A pair made of a substitutional O impurity at the As site and the H interstitial in zinc-blende GaAs (q = +1, S = 1/2, approximate Cs symmetry) was studied in PBEsol on HSE06 geometries (remark: this charge is never the stable one), where its N↑ − N↓ summed over all As atoms equals 0.29 electrons, its N↑ − N↓ summed over all Ga atoms equals 0.46 electrons, its N↑ − N↓ summed over all H atoms equals 0.20 electrons and its N↑ − N↓ summed over all O atoms equals 0.05 electrons.